Computed values

When the reactant complex of the gas-phase protolysis Ta(CH3O)2(OH)3 + H2O → Ta(CH3O)(OH)4 + CH3OH (singlet) is calculated with ωB97X-D3(BJ), the Ta–O distance (bond broken in the reaction) is 1.90 Å, the bond order (Mayer) of the Ta–O bond broken on going from reactants to products is 1.12, the H–O distance (bond broken in the reaction) is 0.97 Å, the bond order (Mayer) of the H–O bond broken on going from reactants to products is 0.95, the d(Ta–O) for the bond formed by the reaction is 2.41 Å and the bond order (Mayer) of the Ta–O bond formed on going from reactants to products is 0.32.
When the protonolysis reaction Ta(OH)2Br3(g) + H2O(g) → Ta(OH)3Br2(g) + HBr(g) is calculated with ωB97X-D3(BJ), the Ta-O bond length in the first product (bond formed by the reaction) is 1.90 Å, the Ta-O Mayer BO (bond formed, product 1) is 1.20, the partial atomic charge (Hirshfeld) on Ta in product 1 is 0.73 e, the H-Br distance (new bond, second product) is 1.42 Å and the BO_Mayer(H–Br) of the new bond in product 2 is 0.99.